| Crystal | Symmetry | System | Method | Volume per atom [Å3/atom] |
|---|---|---|---|---|
| Cu3 Ti2 W1 | P3m1, No. 156 | pressure: 15 GPa | PBEsol | 13 |
| Bi1 Nb1 O6 Pb2 | P4/mmm, No. 123 | - | PBEsol | 15 |
| Ba2 Nb1 O6 Sc1 | P4/mmm, No. 123 | - | PBEsol | 14 |
| Ge1 Si3 | Cm, No. 8 | [001] axis strained uniaxially by +2% | PBE | 23 |